Calculated properties

Crystal, Symmetry, Method, Remark, Highest Γ-point phonon frequency [1/cm]
SrMoTeO6, P312, GGA-PBEsol, without LO-TO splitting, 695
PtCo2Fe4Mn, I4/mmm, r²SCAN, without LO-TO splitting, 313
SbSnPS6, R3, MACE-MPA-0 (machine-learned potential), without LO-TO splitting, 359
PtCo2FeN, P4/mmm, SevenNet-0 (machine-learned potential), without LO-TO splitting, 469